Computed values

Within HISS, TiZr3O [#221] is found to have a D(E) averaged from about 0.2 eV below to about 0.2 eV above EF of 0.560 states/eV per atom, a Voigt–Reuss–Hill shear modulus of 93.61 GPa, a VRH Young's modulus of 231.8 GPa, a stiffness matrix element C11 of 248.6 GPa, a stiffness matrix element C12 of 96.84 GPa and a stiffness matrix element C44 of 107.7 GPa.
Within PBEsol+SOC, B11 AuTi is found to have a D(E) averaged from about 0.2 eV below to about 0.2 eV above EF of 0.536 states/eV per atom.
Within r2SCAN+rVV10, Al4AsS3 [I4/mmm] (+3.6% uniaxial strain along [001], other dimensions held) is found to have a D(E) averaged from about 0.2 eV below to about 0.2 eV above EF of 0.312 states/eV per atom, an E(ε) − E(0) of 8.813 meV atom⁻¹ and a uniaxial tensile stress (negative in compression) of 4.191 GPa.
alpha′-Ag3In [Pm-3m] (+3.38% shear strain between [001] and [110]) was studied in DFT (PBEsol), where its D(E) averaged from about 0.2 eV below to about 0.2 eV above EF equals 0.295 states/eV per atom, its ⟨vF⟩ equals 12.14 10⁵ m/s and its shear component of the stress tensor equals 0.979 GPa.
PtCuMo [#107] was studied in vdW-DF-cx, where its D(E) averaged from about 0.2 eV below to about 0.2 eV above EF equals 0.525 states/eV per atom and its ⟨vF⟩ equals 4.862 10⁵ m/s.
Within vdW-DF3-opt1, In2Se [C2/m] is found to have a D(E) averaged from about 0.2 eV below to about 0.2 eV above EF of 0.218 states/eV per atom.
Within DFT (PBEsol), ZnV4C2Sb [#187] is found to have a D(E) averaged from about 0.2 eV below to about 0.2 eV above EF of 0.795 states/eV per atom, a Voigt–Reuss–Hill shear modulus of 83.95 GPa, a VRH Young's modulus of 215.4 GPa, a stiffness matrix element C11 of 278.7 GPa, a stiffness matrix element C12 of 108.4 GPa and a stiffness matrix element C13 of 117.9 GPa.
cupric oxide [#131] was studied in r2SCAN meta-GGA, where its D(E) averaged from about 0.2 eV below to about 0.2 eV above EF equals 0.554 states/eV per atom, its ⟨vF⟩ equals 2.952 10⁵ m/s, its directionally averaged bare plasma frequency equals 3.669 eV, its basal-plane Drude plasma energy ħω_p equals 3.057 eV, its free-carrier plasma energy in the c direction equals 4.657 eV and its (ρλ)_avg over directions equals 12.10 10⁻¹⁶ Ω m².
Within LDA (VWN), InRh2Ta2 [#139] is found to have a D(E) averaged from about 0.2 eV below to about 0.2 eV above EF of 0.726 states/eV per atom.
Within AM05, Ti2N2Se [#164] is found to have a D(E) averaged from about 0.2 eV below to about 0.2 eV above EF of 0.173 states/eV per atom.
platinum digermanide [#58] was studied in HSE06 hybrid DFT, where its D(E) averaged from about 0.2 eV below to about 0.2 eV above EF equals 0.270 states/eV per atom.
Within WC, In2AlSb3 [Cm] is found to have a D(E) averaged from about 0.2 eV below to about 0.2 eV above EF of 0.409 states/eV per atom.